Simulation summary

MS-PBEl predicts that ZrNb$_3$Ru in #160 (remark: doubtful: it includes the strain energy of another functional's geometry) has an E$_{form}$ of -0.14 eV per atom.
DFT-LDA gives TiVGe in I4/mmm (remark: doubtful: it includes the strain energy of another functional's geometry) an E$_{form}$ of -0.63 eV per atom.
DFT-LDA gives h-yttrium indium oxide (remark: doubtful: it includes the strain energy of another functional's geometry) an E$_{form}$ of -2.87 eV per atom.
MS2 predicts that Cs4BeP2 in R-3m has an E$_{form}$ of -0.44 eV per atom.
WC gives CoMnS$_3$ in #11 (remark: doubtful: it includes the strain energy of another functional's geometry) an E$_{form}$ of -0.61 eV per atom.
DFT (r2SCAN) predicts that BaPtGaSn2 in I4mm has an E$_{form}$ of -0.75 eV per atom.
DFT (PBEsol) predicts that HfVSnS$_6$ in #8 (remark: doubtful: it includes the strain energy of another functional's geometry) has an E$_{form}$ of -0.93 eV per atom.
DFT (r2SCAN) gives NbRh$_5$ in #65 an E$_{form}$ of -0.38 eV per atom.
DFT (r2SCAN) gives GdRu$_4$Sn$_6$ in #121 (remark: doubtful: it includes the strain energy of another functional's geometry) an E$_{form}$ of -0.32 eV per atom.
DFT-LDA predicts that MgPt$_3$O$_8$ in #166 has an E$_{form}$ of -1.04 eV per atom.
AM05 predicts that Sc$_2$InN in #63 (remark: doubtful: it includes the strain energy of another functional's geometry) has an E$_{form}$ of -1.31 eV per atom.
MACE-MPA-0 (machine-learned potential) gives BaSrSn3O8 in Cm an E$_{form}$ of -2.25 eV per atom.